InGaZnO4 (R3m) with Si on 4% of the Zn sites (4.9×10²⁰ cm⁻³), crystal with Ga and Zn in separate layers, periodic array of neutral dopants, at the undoped r2SCAN lattice, site symmetry m
functional: DFT-r2SCAN
remark: not checked against measurements
mean bond distance between the silicon atom and its first neighbours: 1.664 Å
shortest Si nearest-neighbor distance: 1.662 Å
longest first-neighbour distance around the silicon atom: 1.670 Å
Si displacement from the substitutional site: 0.12 Å
mean bond distance between the atom to be replaced and its first neighbours in the perfect host crystal: 1.987 Å
mean lattice strain Δa/a on cell relaxation: 0.093 %

2H-MoTe$_{2}$ (P63/mmc) substitutionally doped with silicon to 5.4×10²⁰ cm⁻³ (2.08% of the tellurium sites), bulk layered host, neutral dopants in periodic supercell geometry, lattice parameters held at undoped r2SCAN+rVV10 values, site sym. 3m
functional: r²SCAN+rVV10
remark: not checked against measurements
mean bond distance between the silicon atom and its first neighbours: 2.498 Å
shortest Si nearest-neighbor distance: 2.442 Å
longest first-neighbour distance around the silicon atom: 2.668 Å
Si displacement from the substitutional site: 0.82 Å
mean bond distance between the atom to be replaced and its first neighbours in the perfect host crystal: 2.722 Å